Calculated properties

unmodified ruthenium (0001), ordered monolayer of the phosphonic acid C6H6F9O3P (R-PO(OH)2 → RPO3H* + ½ H2, R = 1H,1H,2H,2H-perfluorohexyl) / optB88-vdW on rev-vdW-DF2 geometries (remark: not checked against measurements; a small difference, which magnifies errors) / ΔE_rxn per additional molecule for a coverage change from 2.27 to 2.65 nm⁻² (exothermic if negative) -4.0 eV / ΔE_rxn per additional molecule for a coverage change from 2.65 to 3.17 nm⁻² (exothermic if negative) -4.0 eV
monoclinic HfO2 (P21/c), C on O's site next to La on Hf's site, in its lowest form at each charge / HSE (remark: not checked against measurements) / relaxation volume for q = -2, EF at the VBM 20.6 Å³ / relaxation volume (charge state -2, electron reservoir at the CBM) 20.5 Å³